Compound & Case & Method & Remark & Result \\
\hline
Cl$_2$ on Si$_{0.5}$Ge$_{0.5}$(100)-(2×1):Cl, one Cl on every dimer atom & coverage 0.82 per nm², reacted: split into 2 × Cl (on Si), 1 Cl-Cl bond opened & r2SCAN+rVV10 & not checked against measurements; one random arrangement of the alloy; other products may be lower & reactive adsorption energy from the gas (negative if exothermic) -1.87 eV \\
a-HfO$_2$ & reaction Hf-O + HCl → Hf-Cl + H-O of one molecule with one Hf-O bond, for one representative 2.1 Å Hf–O bond, attacked Hf coordinated by 7 O, leaving O by 3 Hf, at 110° and 118° to the breaking bond & PBE0-D3(BJ) on r2SCAN+rVV10 geometries & a learned potential made the glass; the molecule falls apart with no barrier; the attacked bond doesn't fully break & computed E$_g$(Γ) of the product cell 6.05 eV \\
SiO2 on Si(001) & Si atom (bonded to 1 O at 1.64 Å and 3 Si at 2.31 to 2.33 Å; 2.2 Å into the Si from the interface) in a stack & HSE06 & one small model of the interface & ground-state Si partial charge from intrinsic atomic orbitals 0.52 e \\
an adlayer of atomic O on Hf/N-terminated HfN(100) & 1.03 nm² cell & rev-vdW-DF2 & the surface itself rearranges; at best metastable in rev-vdW-DF2; the program warned about an electronic state; may be far too high, as forms that rebuild the surface were set aside & work function at a coverage of 5.8 per nm² 4.95 eV; average Bader charge per adsorbate at a coverage of 5.8 nm⁻² -1.17 e; work function at a coverage of 6.8 per nm² 5.00 eV; average Bader charge per adsorbate at a coverage of 6.8 nm⁻² -1.13 e \\
4H-SiC & Ag interstitial, N↑ − N↓ equivalent to 0 μB at q = +1 and 1 μB at q = 0 & HSE06 & one charge is never the lowest (negative U); such values missed their lab check & relaxation energy in charge state +1, from the equilibrium geometry of charge state 0 0.90 eV \\
SiMe3F adsorbed on hydroxylated monoclinic ZrO2(-111), with 4.5 bridging OH per nm² & molecularly adsorbed at 0.75 per nm² & r2SCAN+rVV10 & at best metastable, as a reacted form is lower in r2SCAN+rVV10 & surface deformation energy 0.07 eV; deformation energy of the adsorbate 0.04 eV; E$_{int}$ between the deformed adsorbate and surface -0.95 eV; nonlocal dispersion component of E$_{ads}$ -0.36 eV \\
Q³ α-cristobalite SiO$_2$(101) surface (4.9 SiOH nm⁻²) & band of the Si-O stretch of OH bonded to Hf and Si (mixed with the motion of the slab's own bonds; one mode per cell) at the reacting site before the step O-HfCl3* + NH3 → O-HfCl2(NH2)* + HCl (earlier: HfCl4 binds at O-H and loses Cl as HCl), slab model with a cell area of 1.6 nm² & rev-vdW-DF2 & - & average interatomic distance in the bonds that stretch 1.688 Å \\
amorphous InGaZnO$_4$ & In atom (neighbours O at 2.06, 2.10, 2.18, 2.22 and 2.26 Å; nearest metal Zn at 3.11 Å; 4.61 Å from the defect) at an O vacancy (charge +1; the missing O was bonded to 3 In and 1 Zn; nearest metals Zn at 1.8 Å, In at 2.0 Å, In at 2.3 Å, In at 2.5 Å and Ga at 3.6 Å) & r2SCAN & not checked against measurements; a learned potential made the glass; this method's Ga and In couplings were 30 to 70% too small in two measured radicals; the isotropic part lacks core polarization; this form is never the stable one in HSE06 & ¹¹⁵In isotropic hyperfine coupling constant 158 MHz; A$_{min}$(¹¹⁵In) (hyperfine principal value of smallest magnitude) 155 MHz; principal hyperfine parameter A$_{ii}$ of ¹¹⁵In (second largest in magnitude) 156 MHz; principal ¹¹⁵In hyperfine coupling constant of greatest magnitude 164 MHz \\
adsorbed WOF$_4$ on hydroxylated alpha-Al$_2$O$_3$(0001), 15.3 bridging OH/nm² & molecularly adsorbed at 0.73 per nm² & r2SCAN+rVV10 & not checked against measurements & adsorption energy E$_{ads}$ (negative = exothermic) -1.43 eV \\
bare (0001)-oriented β-Si$_3$N$_4$ surface & C atom (in C3H9Si; bonded to 3 H and Si, and to Si of the surface) of the adsorbed product of the step SiMe3(NMe2) → SiMe3* + NMe2*, adsorbate coverage of 0.67 per nm² & r2SCAN ΔSCF on r2SCAN+rVV10 geometries & its lab check passed, but had no case like this; the surface is metastable, as it has a lower form; the product may have lower forms & C 1s core-level binding energy (CLBE, from the surface's pre-adsorption vacuum level, aligned to one measured peak) 290.42 eV \\
cubic BAs & H-on-As substitution, 1 x 10^20 uncharged defects per cm³, hydrogen relaxed away from the ideal site & PBEsol (partly with r2SCAN force constants) + T-matrix and Boltzmann transport & the same calculation in r2SCAN missed its lab check; from a small supercell, whose images affect the defect strongly & lattice thermal conductivity κ$_L$ at room temperature in the mass-only approximation for defect scattering 210 W/(m K); lattice thermal conductivity at room temperature with defect scattering from force-constant changes only 92.9 W/(m K) \\
clean Ge(100)-p(2×2) with buckled dimers & etch step CH3F(g) → CH3 (on 1 Ge) + F (on 1 Ge) (CH3F breaking its C-F bond), in-plane supercell area: 1.28 nm2 & rev-vdW-DF2//r2SCAN+rVV10 & not checked against measurements & E$_{ads}$ before reaction (negative = bound) -0.31 eV; energy change from the separated reactants to the product -1.92 eV \\
Ti(NH$_2$)I* + H* -> Ti(NH$_2$)* + HI* on N/Ti-terminated TiN (100) & - & rev-vdW-DF2 & this method puts whole depositions too far uphill & ΔE$_{rxn}$ (species adsorbed separately) 2.66 eV \\
CH$_3$CO(ads) → CH$_3$(ads) + CO(ads) on Pt(111) & - & harmonic transition-state theory on rev-vdW-DF2 & this method missed its lab check on barriers & log10 of the forward rate coefficient in s⁻¹ at 200 °C -0.4; log10 of the forward rate coefficient in s⁻¹ at 300 °C 2.0; log10 of the forward rate coefficient in s⁻¹ at 400 °C 3.7; log10(k$_{rev}$/s⁻¹) at 300 °C, per site at unit coverages -4.0 \\
wz-GaN with a cation-site Sc concentration of 16.7% & (0001) thin film under -1% biaxial strain, one quasirandom Ga$_{40}$Sc$_8$N$_{48}$ supercell & PBEsol & not checked against measurements & electromechanical coupling factor kt² 2.5 % \\
two-atom system of uncharged Be and Sr in free space & unrestricted formalism, lowest electronic state obtained & scalar-relativistic r2SCAN & - & net number of unpaired spins at a separation of 0.35 Å 2; net number of unpaired spins at a separation of 0.4 Å 2; net number of unpaired spins at a separation of 0.45 Å 2; net number of unpaired spins at a separation of 0.5 Å 2; net number of unpaired spins at a separation of 0.6 Å 2; net number of unpaired spins at a separation of 0.7 Å 2 \\